Calculated properties

r²SCAN predicts that ScSbO2 (space group R-3m) has a modulus of rigidity of 50 GPa and a modulus of elasticity of 134 GPa. r2SCAN+rVV10 predicts that B5C6N5 (space group Cm) has a modulus of rigidity of 105 GPa and a modulus of elasticity of 255 GPa. r²SCAN gives Zr6Y2N9 (space group P-31m) a modulus of rigidity of 139 GPa and a modulus of elasticity of 341 GPa. r²SCAN gives Al2CoY (space group Cmcm) a modulus of rigidity of 52 GPa and a modulus of elasticity of 132 GPa. r²SCAN predicts that Be2Si5O12 (space group C2) has a modulus of rigidity of 56 GPa and a modulus of elasticity of 130 GPa. r2SCAN+rVV10 gives ZnTiN2 (space group Pna21) a modulus of rigidity of 60 GPa and a modulus of elasticity of 161 GPa. r²SCAN predicts that Ta4ScGe3 (space group I4/mcm) has a modulus of rigidity of 105 GPa and a modulus of elasticity of 263 GPa. r²SCAN gives Ir2Fe (space group Immm) a modulus of rigidity of 140 GPa and a modulus of elasticity of 359 GPa.